Relaxed structures from a DFT study of a Si dangling bond (backed by two Si and one O) near the interface of Al2O3 on Si(001)

They can include metastable forms and reference structures, such as a clean host or a free molecule. Learned potentials proposed many of the starting structures, and made any amorphous part.

A reaction's end (Al54ClH4O93Si104, net moment 1 μB), relaxed in r2SCAN:
256
Lattice="10.8885 0 0 0 10.8885 0 0.0498 0.3116 31.9149" pbc="T T T"
O 1.22 4.267 0.113
O 3.986 7.047 0.083
Si 8.355 2.58 0.55
Si 6.006 10.342 0.475
Si 0.065 5.373 0.579
Si 5.01 5.86 0.572
Si 10.661 0.433 0.689
Si 3.012 8.226 0.712
Si 7.72 8.686 0.659
Si 2.335 3.224 0.761
Si 6.83 1.302 1.809
Si 1.322 6.979 1.825
Si 9.471 4.167 1.927
Si 6.735 6.924 1.856
Si 9.454 9.683 1.888
Si 1.346 1.528 2.022
Si 3.977 4.304 2.012
Si 4.28 9.658 1.992
Si 5.452 2.807 3.136
Si 2.801 0.134 3.24
Si 8.116 5.568 3.214
Si 10.877 8.323 3.2
Si 8.164 0.133 3.345
Si 2.633 5.667 3.337
Si 10.821 2.854 3.36
Si 5.49 8.251 3.382
Si 4.109 1.519 4.606
Si 6.768 4.186 4.566
Si 9.504 6.949 4.575
Si 1.373 9.673 4.573
Si 9.494 1.495 4.71
Si 1.324 4.239 4.665
Si 4.047 6.957 4.693
Si 6.839 9.632 4.705
Si 0.022 0.127 5.979
Si 5.445 0.142 5.997
Si 2.725 2.864 5.974
Si 8.12 2.876 6.004
Si 5.426 5.55 5.967
Si 10.853 5.605 5.992
Si 2.697 8.334 6.005
Si 8.199 8.278 6.025
Si 1.369 1.494 7.346
Si 4.079 4.213 7.343
Si 6.798 6.911 7.343
Si 6.794 1.503 7.377
Si 9.503 4.233 7.353
Si 1.348 6.956 7.357
Si 4.068 9.676 7.36
Si 9.564 9.66 7.353
Si 2.713 0.136 8.724
Si 8.193 0.135 8.704
Si 5.429 2.873 8.717
Si 10.877 2.855 8.696
Si 2.729 5.581 8.697
Si 8.161 5.581 8.726
Si 5.442 8.295 8.697
Si 10.901 8.318 8.726
Si 1.358 4.22 10.045
Si 4.078 1.501 10.056
Si 9.534 1.494 10.098
Si 6.808 4.216 10.081
Si 4.096 6.927 10.078
Si 9.525 6.971 10.063
Si 1.358 9.666 10.106
Si 6.828 9.654 10.051
Si 5.486 0.167 11.377
Si 2.704 2.84 11.4
Si 10.893 5.606 11.384
Si 2.726 8.282 11.432
Si 10.883 0.129 11.488
Si 8.143 2.846 11.452
Si 5.499 5.6 11.454
Si 8.175 8.31 11.451
Si 4.127 4.164 12.704
Si 9.506 4.279 12.723
Si 4.15 9.673 12.684
Si 1.372 1.507 12.823
Si 6.8 1.469 12.849
Si 1.347 6.923 12.795
Si 6.871 6.953 12.867
Si 9.489 9.668 12.865
Si 2.792 5.509 14.018
Si 10.816 2.932 14.07
Si 5.499 8.412 14.114
Si 2.825 10.977 14.074
Si 5.419 2.849 14.175
Si 8.242 5.56 14.243
Si 10.848 8.265 14.184
Si 8.124 11.023 14.29
Si 4.12 6.962 15.268
Si 1.419 4.18 15.377
Si 1.406 9.664 15.388
Si 9.476 1.647 15.532
Si 6.795 4.182 15.547
Si 4.08 1.454 15.568
Si 9.574 6.925 15.702
Si 6.742 9.666 15.732
Si 0.435 0.598 16.436
Si 2.145 2.271 16.578
Si 2.651 8.129 16.629
Si 5.656 5.893 16.655
Si 0.501 5.794 16.774
Si 7.937 2.723 17.045
Si 7.95 8.082 17.042
Si 5.579 0.419 17.106
O 1.554 7.008 17.189
O 6.829 6.882 17.309
O 6.954 1.374 17.519
H 4.85 5.36 17.77
O 3.597 8.714 17.79
H 0.123 0.314 17.865
O 2.216 2.347 18.241
O 0.426 5.021 18.218
O 8.504 8.743 18.405
O 8.28 3.35 18.471
O 5.19 0.363 18.746
Al 1.094 3.624 19.249
Al 1.631 0.851 19.29
O 1.531 10.026 19.269
Al 7.032 0.885 19.412
Al 3.757 8.273 19.45
O 8.795 0.612 19.601
O 2.541 4.677 19.56
O 5.461 7.634 19.577
O 0.36 2.055 19.678
Al 1.195 6.049 19.739
O 5.467 4.7 19.817
O 7.954 5.626 19.848
Al 8.664 9.639 19.934
Al 6.291 6.174 19.999
O 2.279 7.474 20.002
Al 7.636 3.788 20.14
O 10.721 7.206 20.081
O 6.599 2.295 20.319
Al 0.888 8.78 20.345
O 6.924 10.169 20.332
Al 4.449 11.084 20.43
O 2.907 1.042 20.518
Al 9.847 1.609 20.623
Al 3.94 4.432 20.552
O 0.342 4.677 20.594
Al 9.15 6.642 20.693
O 4.303 9.388 20.717
O 10.201 9.632 20.791
Al 6.05 8.699 20.98
O 8.114 8.116 21.085
O 9.091 3.144 21.153
O 4.163 3.04 21.606
O 6.13 6.644 21.757
O 5.244 0.734 21.931
O 10.647 0.937 22.032
O 6.955 4.067 22.048
O 3.437 5.499 21.984
Al 2.855 1.907 22.063
Al 5.875 2.505 22.059
Al 10.463 4.447 22.145
O 1.414 9.219 22.099
O 9.113 5.698 22.221
O 1.565 3.108 22.388
Al 10.68 10.042 22.502
Al 4.681 6.475 22.73
O 6.255 9.14 22.744
O 7.393 1.676 22.904
Al 8.248 8.453 22.884
Al 6.703 10.934 22.898
Al 8.355 3.124 22.963
Al 2.202 4.652 22.962
O 0.747 5.609 23.064
Al 7.258 5.583 23.087
O 10.037 8.31 23.169
O 8.395 10.229 23.234
O 2.226 0.886 23.336
O 4.015 7.971 23.255
O 10.102 3.171 23.437
Al 2.464 8.783 23.4
Al 0.467 1.811 23.501
O 5.312 2.742 23.942
O 7.697 7.152 23.947
O 5.522 5.58 23.962
Al 0.054 7.004 23.951
O 10.8 10.825 24.231
O 7.991 4.356 24.301
Al 5.024 9.179 24.27
O 3.02 4.154 24.422
O 5.774 10.832 24.496
O 1.503 7.856 24.568
Al 4.782 4.218 24.686
O 3.244 9.754 24.735
Al 9.185 10.495 24.818
Al 2.197 0.458 25.092
Al 5.123 1.435 25.071
O 1.083 2.063 25.29
O 10.282 6.184 25.366
Al 8.909 5.072 25.588
Al 7.451 7.687 25.635
O 5.76 8.285 25.629
O 3.499 1.598 25.697
O 8.606 9.055 25.676
Al 2.35 3.173 25.848
O 8.613 0.619 26.167
Al 2.065 8.465 26.181
O 7.745 6.099 26.433
O 1.494 10.246 26.443
O 5.947 2.05 26.522
O 4.522 4.356 26.463
O 1.859 4.91 26.557
O 3.524 7.428 26.726
O 9.916 4.248 26.818
Al 0.302 5.777 26.935
Al 3.403 5.702 27.027
Al 7.41 1.386 27.152
O 0.869 7.545 27.179
Al 8.285 9.772 27.335
Al 5.225 8.107 27.388
Al 4.778 2.865 27.638
O 2.782 2.902 27.738
O 7.314 8.305 27.654
Al 0.473 10.886 27.75
O 9.991 9.749 27.936
Al 9.743 2.992 27.992
O 8.033 2.651 28.158
Al 7.669 6.611 28.154
O 7.098 10.898 28.184
O 10.692 1.547 28.343
O 5.723 6.587 28.304
O 4.703 9.432 28.312
O 9.507 6.884 28.469
Al 10.692 8.157 28.462
O 4.497 1.333 28.697
O 0.57 5.258 28.71
O 3.364 5.297 28.812
O 5.68 3.808 28.883
Al 1.955 4.208 28.86
Al 2.777 1.56 28.968
O 1.852 10.966 28.956
Al 5.5 10.728 29.073
O 7.999 5.259 29.286
Al 5.041 5.405 29.379
Al 7.358 3.653 29.486
Al 9.85 5.436 29.622
O 9.957 3.539 29.681
O 1.723 2.725 29.921
O 0.574 8.612 29.885
Al 10.912 2.111 30.203
Al 1.417 9.967 30.386
O 5.742 10.749 30.802
O 0.413 0.456 31.045
O 7.603 3.233 31.125
O 5.384 5.375 31.082
O 10.175 6.097 31.188
H 8.2 8.611 31.196
Cl 4.747 2.494 31.434
H 5.074 3.798 31.381
O 2.631 9.607 31.503
O 9.781 1.998 31.892

A reaction's end (Al54ClH4O93Si104, net moment 1 μB), relaxed in r2SCAN:
256
Lattice="10.8885 0 0 0 10.8885 0 0.0498 0.3116 31.9149" pbc="T T T"
H 3.967 1.141 0.076
O 1.214 4.287 0.099
O 3.973 7.081 0.101
Si 8.342 2.577 0.549
Si 5.041 5.902 0.522
Si 6.046 10.315 0.469
Si 0.054 5.388 0.572
Si 10.656 0.441 0.691
Si 3.003 8.256 0.721
Si 7.75 8.668 0.674
Si 2.306 3.262 0.801
Si 6.835 1.296 1.814
Si 1.317 6.993 1.821
Si 9.461 4.177 1.92
Si 6.731 6.936 1.874
Si 9.463 9.691 1.901
Si 1.33 1.544 2.031
Si 4.008 4.333 1.96
Si 4.289 9.674 1.995
Si 5.449 2.82 3.119
Si 2.804 0.155 3.242
Si 8.117 5.578 3.217
Si 10.881 8.329 3.208
Si 2.651 5.672 3.311
Si 8.167 0.137 3.354
Si 10.808 2.871 3.365
Si 5.496 8.27 3.393
Si 4.112 1.54 4.603
Si 6.766 4.194 4.561
Si 9.505 6.958 4.579
Si 1.376 9.685 4.573
Si 9.491 1.507 4.717
Si 1.333 4.256 4.652
Si 4.044 6.969 4.687
Si 6.841 9.647 4.717
Si 0.024 0.139 5.979
Si 5.445 0.161 5.999
Si 2.724 2.88 5.97
Si 8.115 2.887 6.006
Si 5.426 5.561 5.961
Si 10.861 5.615 5.988
Si 2.699 8.345 6.004
Si 8.2 8.287 6.029
Si 1.371 1.506 7.343
Si 4.08 4.226 7.341
Si 9.506 4.244 7.348
Si 6.798 6.919 7.342
Si 6.792 1.516 7.382
Si 1.35 6.968 7.357
Si 4.07 9.689 7.358
Si 9.566 9.671 7.354
Si 2.715 0.147 8.722
Si 8.194 0.145 8.704
Si 5.427 2.886 8.718
Si 10.878 2.865 8.694
Si 2.731 5.593 8.695
Si 8.164 5.591 8.723
Si 0.014 8.329 8.726
Si 5.443 8.306 8.695
Si 1.359 4.23 10.043
Si 6.829 9.663 10.05
Si 4.078 1.511 10.055
Si 9.536 1.504 10.097
Si 6.81 4.226 10.08
Si 4.098 6.938 10.076
Si 9.526 6.981 10.062
Si 1.359 9.676 10.105
Si 5.487 0.176 11.375
Si 2.704 2.849 11.399
Si 10.894 5.615 11.382
Si 2.728 8.292 11.431
Si 10.884 0.139 11.487
Si 8.144 2.855 11.45
Si 5.501 5.61 11.452
Si 8.176 8.319 11.451
Si 4.129 4.173 12.702
Si 9.508 4.287 12.721
Si 4.152 9.682 12.683
Si 1.373 1.516 12.822
Si 6.802 1.477 12.847
Si 1.349 6.931 12.793
Si 6.873 6.961 12.867
Si 9.491 9.676 12.864
Si 2.794 5.517 14.016
Si 10.817 2.94 14.069
Si 5.5 8.42 14.112
Si 2.826 10.985 14.072
Si 5.421 2.857 14.173
Si 8.243 5.567 14.242
Si 10.85 8.272 14.182
Si 8.125 0.142 14.288
Si 4.122 6.968 15.267
Si 1.421 4.186 15.375
Si 1.409 9.671 15.386
Si 9.478 1.653 15.53
Si 6.797 4.188 15.547
Si 4.082 1.46 15.566
Si 9.576 6.931 15.7
Si 6.745 9.672 15.729
Si 0.437 0.604 16.433
Si 2.147 2.277 16.576
Si 2.653 8.135 16.628
Si 5.658 5.899 16.654
Si 0.504 5.799 16.772
Si 7.939 2.727 17.044
Si 7.953 8.088 17.038
Si 5.581 0.423 17.104
O 1.555 7.014 17.186
O 6.831 6.889 17.305
O 6.956 1.378 17.517
H 4.853 5.368 17.77
O 3.598 8.717 17.791
H 0.124 0.319 17.861
O 2.216 2.35 18.239
O 0.43 5.025 18.215
O 8.508 8.747 18.402
O 8.282 3.351 18.47
O 5.192 0.365 18.743
Al 1.093 3.625 19.248
Al 1.631 0.851 19.288
O 1.527 10.027 19.268
Al 7.033 0.885 19.41
Al 3.758 8.271 19.449
O 8.797 0.612 19.6
O 2.539 4.677 19.564
O 5.461 7.631 19.578
O 0.361 2.054 19.678
Al 1.195 6.049 19.74
O 5.465 4.699 19.816
O 7.953 5.625 19.848
Al 8.665 9.639 19.933
Al 6.291 6.171 20.003
O 2.279 7.474 20.001
Al 7.638 3.787 20.14
O 10.721 7.206 20.081
O 6.599 2.294 20.317
Al 0.887 8.781 20.345
O 6.924 10.168 20.329
Al 4.451 11.085 20.428
O 2.908 1.043 20.515
Al 9.849 1.607 20.623
Al 3.94 4.431 20.553
O 0.337 4.677 20.589
Al 9.151 6.639 20.692
O 4.304 9.389 20.714
O 10.201 9.632 20.792
Al 6.05 8.7 20.977
O 8.114 8.115 21.082
O 9.092 3.141 21.152
O 4.164 3.038 21.607
O 6.132 6.639 21.76
O 5.245 0.732 21.93
O 10.646 0.936 22.033
O 6.956 4.064 22.046
O 3.439 5.497 21.986
Al 2.854 1.906 22.061
Al 5.876 2.503 22.059
Al 10.465 4.446 22.143
O 1.414 9.217 22.099
O 9.114 5.695 22.22
O 1.566 3.109 22.386
Al 10.681 10.04 22.503
Al 4.683 6.472 22.734
O 6.255 9.139 22.74
O 7.395 1.673 22.901
Al 8.249 8.451 22.881
Al 6.704 10.931 22.898
Al 8.358 3.121 22.961
Al 2.204 4.65 22.964
O 0.75 5.609 23.058
Al 7.259 5.58 23.087
O 10.037 8.307 23.169
O 8.394 10.225 23.237
O 2.223 0.886 23.333
O 4.014 7.968 23.252
O 10.104 3.171 23.436
Al 2.463 8.78 23.4
Al 0.468 1.811 23.502
O 5.314 2.739 23.944
Al 0.055 7 23.95
O 7.698 7.15 23.941
O 5.524 5.575 23.966
O 10.8 10.82 24.232
O 7.993 4.351 24.298
Al 5.023 9.178 24.266
O 3.02 4.154 24.426
O 5.776 10.829 24.495
O 1.501 7.855 24.568
Al 4.784 4.214 24.69
O 3.244 9.755 24.729
Al 9.184 10.491 24.822
Al 2.195 0.453 25.089
Al 5.123 1.43 25.072
O 1.084 2.061 25.29
O 10.293 6.17 25.364
Al 8.918 5.061 25.583
Al 7.45 7.68 25.629
O 5.759 8.279 25.621
O 3.498 1.591 25.694
O 8.604 9.05 25.68
Al 2.355 3.168 25.85
O 8.621 0.619 26.169
Al 2.057 8.455 26.185
O 7.756 6.093 26.42
O 1.489 10.24 26.441
O 5.945 2.038 26.527
O 4.525 4.338 26.468
O 1.869 4.9 26.576
O 3.516 7.419 26.718
O 9.914 4.237 26.82
Al 0.307 5.767 26.938
Al 3.422 5.695 27.043
Al 7.411 1.374 27.153
O 0.863 7.538 27.186
Al 8.282 9.752 27.342
Al 5.218 8.087 27.374
Al 4.775 2.848 27.645
O 2.785 2.888 27.738
O 7.304 8.288 27.656
Al 0.461 10.881 27.744
O 9.988 9.737 27.947
Al 9.727 2.987 27.999
Al 7.659 6.591 28.141
O 8.019 2.64 28.169
O 5.704 6.539 28.237
O 7.096 10.88 28.176
O 10.684 1.544 28.342
O 4.699 9.404 28.312
O 9.496 6.879 28.475
Al 10.689 8.145 28.476
O 4.49 1.302 28.695
O 0.562 5.249 28.713
O 3.362 5.288 28.825
O 5.648 3.774 28.926
Al 1.953 4.202 28.853
Al 2.769 1.544 28.956
O 1.837 10.955 28.954
Al 5.502 10.698 29.067
O 7.995 5.235 29.266
Al 5.044 5.403 29.389
Al 7.335 3.643 29.498
Al 9.839 5.429 29.618
O 9.949 3.532 29.689
O 1.722 2.715 29.918
O 0.577 8.596 29.9
Al 10.91 2.108 30.199
Al 1.404 9.964 30.389
O 5.785 10.695 30.792
O 0.402 0.457 31.047
O 5.507 5.559 31.025
O 7.564 3.193 31.13
O 10.156 6.1 31.182
H 8.234 8.59 31.215
Cl 4.682 2.402 31.424
O 2.626 9.655 31.52
O 9.775 2.002 31.897

A reaction's end (Al54ClH4O93Si104, net moment 1 μB), relaxed in r2SCAN:
256
Lattice="10.8885 0 0 0 10.8885 0 0.0498 0.3116 31.9149" pbc="T T T"
O 9.685 1.694 -0.002
O 1.316 4.416 0.122
O 3.98 7.007 0.198
Si 6.064 10.364 0.425
Si 2.523 3.379 0.55
Si 8.316 2.582 0.554
Si 0.074 5.4 0.565
Si 5.118 5.889 0.554
Si 10.676 0.478 0.676
Si 7.791 8.723 0.667
Si 2.967 8.158 0.767
Si 6.827 1.308 1.823
Si 1.456 1.649 1.839
Si 9.479 4.18 1.902
Si 1.303 6.954 1.906
Si 6.794 6.977 1.863
Si 4.295 9.677 1.913
Si 9.502 9.721 1.909
Si 4.09 4.327 1.997
Si 2.829 0.2 3.139
Si 5.492 2.821 3.148
Si 8.158 5.601 3.204
Si 0.01 8.358 3.236
Si 8.179 0.148 3.347
Si 10.892 2.876 3.277
Si 2.679 5.638 3.332
Si 5.497 8.29 3.346
Si 1.428 9.729 4.533
Si 4.128 1.525 4.58
Si 6.821 4.209 4.554
Si 9.532 6.968 4.584
Si 9.561 1.519 4.654
Si 1.355 4.233 4.653
Si 4.083 6.969 4.662
Si 6.853 9.642 4.694
Si 5.462 5.569 5.95
Si 0.057 0.151 5.955
Si 5.465 0.163 5.982
Si 2.75 2.866 5.965
Si 8.185 2.899 5.973
Si 10.893 5.623 5.98
Si 8.211 8.295 6.023
Si 2.735 8.366 5.968
Si 1.4 1.5 7.337
Si 6.843 1.518 7.336
Si 4.113 4.225 7.317
Si 9.55 4.247 7.34
Si 6.827 6.919 7.337
Si 1.391 6.981 7.327
Si 4.107 9.686 7.344
Si 9.598 9.677 7.328
Si 2.743 0.143 8.715
Si 8.224 0.151 8.687
Si 0.023 2.869 8.693
Si 5.468 2.887 8.689
Si 2.764 5.602 8.676
Si 8.193 5.593 8.717
Si 0.043 8.334 8.706
Si 5.472 8.308 8.693
Si 4.121 1.51 10.03
Si 1.399 4.235 10.027
Si 9.562 6.981 10.044
Si 6.865 9.665 10.035
Si 9.566 1.504 10.082
Si 6.842 4.22 10.063
Si 4.13 6.936 10.065
Si 1.39 9.671 10.092
Si 5.518 0.177 11.369
Si 2.744 2.853 11.388
Si 8.17 2.853 11.445
Si 0.037 5.615 11.372
Si 5.527 5.607 11.447
Si 2.757 8.293 11.428
Si 8.209 8.319 11.442
Si 0.023 0.138 11.476
Si 4.166 4.167 12.701
Si 9.537 4.286 12.706
Si 4.181 9.685 12.676
Si 1.404 1.516 12.803
Si 6.826 1.478 12.841
Si 1.379 6.928 12.781
Si 6.902 6.958 12.852
Si 9.518 9.681 12.852
Si 2.818 5.515 14.017
Si 10.838 2.934 14.061
Si 5.528 8.422 14.112
Si 2.854 10.994 14.072
Si 5.448 2.856 14.19
Si 8.269 5.562 14.236
Si 10.878 8.276 14.171
Si 8.143 0.141 14.287
Si 4.156 6.962 15.259
Si 1.442 4.177 15.361
Si 1.435 9.675 15.372
Si 9.494 1.648 15.521
Si 4.094 1.47 15.58
Si 6.835 4.184 15.553
Si 9.595 6.94 15.673
Si 6.758 9.685 15.73
Si 0.447 0.593 16.433
Si 2.146 2.279 16.599
Si 2.681 8.138 16.623
Si 0.519 5.805 16.747
Si 5.686 5.896 16.659
Si 7.976 8.097 17.033
Si 5.582 0.435 17.135
Si 7.964 2.712 17.073
O 1.572 7.019 17.137
O 6.855 6.901 17.276
O 6.961 1.38 17.53
H 4.894 5.353 17.776
O 3.615 8.707 17.794
H 0.107 0.297 17.85
O 0.43 5.035 18.177
O 2.188 2.362 18.253
O 8.54 8.754 18.381
O 8.34 3.337 18.485
O 5.173 0.38 18.761
Al 1.613 0.863 19.306
Al 1.002 3.646 19.279
O 1.514 10.039 19.255
Al 7.023 0.867 19.453
Al 3.764 8.25 19.458
O 8.784 0.596 19.618
O 2.443 4.677 19.642
O 5.466 7.61 19.591
O 0.329 2.048 19.69
O 5.355 4.731 19.814
Al 1.152 6.068 19.759
O 7.931 5.588 19.872
Al 8.663 9.603 19.943
O 2.263 7.48 19.987
Al 6.266 6.135 20.058
O 10.703 7.241 20.078
Al 7.701 3.756 20.179
O 6.601 2.313 20.307
O 6.923 10.125 20.3
Al 0.879 8.8 20.353
Al 4.406 0.202 20.459
O 0.15 4.739 20.521
O 2.861 1.045 20.555
Al 3.873 4.441 20.6
Al 9.842 1.558 20.662
Al 9.175 6.567 20.724
O 4.293 9.385 20.709
O 10.197 9.648 20.798
Al 6.041 8.689 20.983
O 8.13 8.077 21.084
O 9.106 3.094 21.198
O 4.125 3.027 21.62
O 6.127 6.633 21.792
O 5.28 0.723 21.903
O 6.952 4.058 22.041
O 3.435 5.52 22.026
O 10.643 0.921 22.073
Al 2.723 1.996 22.053
Al 5.855 2.508 22.067
O 1.401 9.229 22.112
O 1.497 3.277 22.235
Al 10.537 4.376 22.172
O 9.119 5.64 22.26
Al 10.642 10.019 22.525
O 6.249 9.138 22.738
Al 4.688 6.471 22.779
O 7.391 1.674 22.903
Al 8.234 8.432 22.884
Al 6.706 10.934 22.897
Al 8.361 3.114 22.989
Al 2.202 4.694 23.008
O 0.747 5.644 23.053
Al 7.258 5.559 23.108
O 10.023 8.297 23.183
O 8.402 10.218 23.19
O 4.005 7.963 23.272
O 2.129 1.032 23.378
Al 2.457 8.782 23.409
O 10.109 3.131 23.5
Al 0.359 1.702 23.654
O 5.295 2.738 23.931
O 5.509 5.547 23.995
Al 0.039 6.999 23.975
O 7.675 7.14 23.953
O 7.973 4.33 24.31
Al 5.008 9.204 24.262
O 10.746 10.815 24.262
O 2.973 4.097 24.444
O 5.799 10.839 24.498
O 1.492 7.871 24.589
O 3.265 9.856 24.607
Al 4.745 4.19 24.717
Al 9.107 10.528 24.817
Al 2.229 0.458 25.124
Al 5.127 1.438 25.073
O 1.055 2.003 25.423
O 10.273 6.146 25.37
Al 8.884 5.053 25.594
Al 7.386 7.673 25.639
O 5.697 8.279 25.629
O 3.506 1.601 25.713
O 8.488 9.097 25.652
Al 2.347 3.131 25.943
O 8.595 0.754 26.062
Al 1.983 8.401 26.246
O 7.709 6.079 26.415
O 1.52 10.192 26.441
O 5.922 2.081 26.511
O 4.467 4.325 26.486
O 1.842 4.862 26.615
O 3.462 7.414 26.746
O 9.867 4.22 26.825
Al 0.264 5.712 26.961
Al 7.384 1.395 27.107
Al 3.393 5.682 27.091
O 0.797 7.486 27.197
Al 8.235 9.715 27.342
Al 5.174 8.075 27.398
O 7.266 8.252 27.647
Al 4.728 2.81 27.683
Al 0.474 10.893 27.735
O 9.961 9.738 27.834
O 2.802 2.855 27.856
Al 9.653 2.966 27.999
Al 7.599 6.553 28.146
O 7.083 10.868 28.087
O 7.944 2.635 28.179
O 5.645 6.511 28.239
O 10.583 1.508 28.344
Al 10.599 8.144 28.436
O 4.71 9.376 28.382
O 9.429 6.858 28.476
O 4.535 1.283 28.683
O 0.503 5.217 28.726
Al 1.912 4.178 28.88
O 3.304 5.31 28.867
O 5.583 3.764 28.965
O 1.807 10.976 28.965
Al 5.527 10.712 29.054
Al 2.842 1.518 29.269
O 7.935 5.219 29.287
Al 4.993 5.387 29.427
Al 7.271 3.623 29.528
Al 9.785 5.407 29.624
O 9.839 3.511 29.694
O 1.562 2.752 29.932
O 0.433 8.655 29.85
Al 10.82 2.076 30.157
Al 1.349 9.957 30.371
O 6.024 10.756 30.734
O 0.319 0.432 31.03
O 5.552 5.589 31.037
O 7.481 3.179 31.173
H 3.383 3.697 31.233
O 10.147 6.082 31.188
H 8.298 8.619 31.225
Cl 3.487 1.135 31.415
O 2.424 9.348 31.512
